Calculated properties

| Compound | Space group | System | Functional | Remark | Result |
|---|---|---|---|---|---|
| TiVW2N4 | Pmm2 | - | DFT (r2SCAN) | - | electronic density of states near the Fermi level (within about 0.2 eV) 0.318 states/eV per atom |
| Ru2CO | I41/amd | - | HISS | doubtful: it relaxed to a cell whose proportions differ from the given one's by over 8% | electronic density of states near the Fermi level (within about 0.2 eV) 0.377 states/eV per atom |
| HfTiTe4 | P2/m | at 3 GPa | r2SCAN+rVV10 | - | electronic density of states near the Fermi level (within about 0.2 eV) 0.325 states/eV per atom |
| PtNi3Sc2 | R-3m | - | DFT (LDA) | - | electronic density of states near the Fermi level (within about 0.2 eV) 0.762 states/eV per atom |
| CaCdGe | P4/nmm | - | DFT (r2SCAN) | - | electronic density of states near the Fermi level (within about 0.2 eV) 0.163 states/eV per atom |
| Ag5Sr | P6/mmm | - | r2SCAN+SOC | - | electronic density of states near the Fermi level (within about 0.2 eV) 0.368 states/eV per atom |
| Al2CoLaZn | P4/mmm | - | PBEsol+SOC | - | electronic density of states near the Fermi level (within about 0.2 eV) 0.334 states/eV per atom |
| VRh3 | Pm-3m | -0.75% uniaxial strain along [111] | DFT (PBEsol) | - | electronic density of states near the Fermi level (within about 0.2 eV) 0.581 states/eV per atom; mean Fermi velocity ⟨vF⟩ 4.933 10⁵ m/s; total energy per atom referenced to zero strain 1.235 meV/atom; tension-positive uniaxial stress -4.021 GPa |